{"formula": "4H-SiC", "sg": "P63mc", "case": "O-for-C substitution complexed with a B-for-Si substitution, 4H polytype, charge 0, spin 1/2, on the hexagonal site of C and the quasi-cubic site of Si, about Cs symmetry, nucleus: Si with 1 O at 1.85 Å and 3 C at 1.85 to 1.86 Å, 3.6 Å from the atom with the most spin, mean of 2 alike", "xc": "r²SCAN on HSE06 geometries", "net unpaired spin inside the atomic Voronoi polyhedron [electrons]": 0.034}
{"formula": "diamond cubic Si", "sg": "Fd-3m", "case": "interstitial Os, charge -1, spin 1/2, about D2d symmetry, nucleus: Si with 4 Si at 2.35 to 2.36 Å, 5.95 Å from the atom with the most spin, mean of 8 alike", "xc": "HSE06", "net unpaired spin inside the atomic Voronoi polyhedron [electrons]": 0.005, "s-projected spin magnetization within the atom's PAW sphere [electrons]": 0.001, "local p-channel spin population (PAW-sphere projection) [electrons]": 0.002}
{"formula": "beta-Si3N4", "case": "N vacancy complexed with a B-for-Si substitution, charge -1, spin 1/2, on the N site with 3 Si at a mean 1.73 Å, about Cs symmetry, nucleus: Si with 3 N at 1.81 to 1.83 Å, with the most spin, mean of 2 alike", "xc": "DD-PBE0 on HSE06 geometries", "remark": "this charge is never the stable one", "net unpaired spin inside the atomic Voronoi polyhedron [electrons]": 0.302}
{"formula": "monoclinic HfO2", "case": "S-for-O substitution, charge -1, spin 1/2, on the O site with 3 Hf at a mean 2.08 Å, about C1 symmetry, nucleus: Hf with 6 O at 2.14 to 2.26 Å and 1 S at 2.39 Å, with the most spin", "xc": "PBEsol on HSE06 geometries", "net unpaired spin inside the atomic Voronoi polyhedron [electrons]": 0.249}
{"formula": "quartz (SiO2)", "sg": "P3221", "case": "P-for-Si substitution complexed with an As-for-Si substitution, charge +1, spin 1/2, about C1 symmetry, nucleus: Si with 4 O at 1.60 to 1.64 Å, 3.19 Å from the atom with the most spin", "xc": "HSE06", "remark": "this charge is never the stable one", "net unpaired spin inside the atomic Voronoi polyhedron [electrons]": 0.007, "s-projected spin magnetization within the atom's PAW sphere [electrons]": 0.003, "local p-channel spin population (PAW-sphere projection) [electrons]": 0.004, "atomic d spin population ρd (PAW sphere) [electrons]": 0.001}